DFT results

formula & symmetry & case & method & result \\
\hline
Ca₂La₄As₃N₂ & I4/mmm & - & r2SCAN & unit-cell edge length a 4.866 Å; unit-cell edge length c 24.14 Å \\
Ba₂BiTaO₆ & R-3 & - & PBEsol & unit-cell edge length a 6.072 Å; unit-cell edge length c 14.59 Å \\
RbLiZnO₂ & C2/m & - & r2SCAN & unit-cell edge length a 10.84 Å; unit-cell edge length b 3.379 Å; unit-cell edge length c 8.400 Å \\
SrHfO₃ (strontium hafnium oxide) & Cmcm & - & HSE06 & unit-cell edge length a 8.133 Å; unit-cell edge length b 8.217 Å; unit-cell edge length c 8.188 Å \\
Ni₈Al & I4/mmm & - & r2SCAN & unit-cell edge length a 7.415 Å; unit-cell edge length c 3.505 Å \\
SnS₂ (tin(IV) sulfide) & Fd-3m & - & HSE06 & unit-cell edge length a 10.42 Å \\
Ca₂MgO₃ & Immm & phosphorus atom occupying an oxygen lattice site (site 2 of 2), 1 out of 15 & HSE06 & unit-cell edge length a 3.323 Å; unit-cell edge length b 4.876 Å; unit-cell edge length c 9.789 Å; average of the 6 shortest interatomic distances from the doping site 2.640 Å; change in cell volume per atom 6.978 % \\
SrSn2Se3 & P-3m1 & - & r2SCAN & unit-cell edge length a 4.336 Å; unit-cell edge length c 10.63 Å \\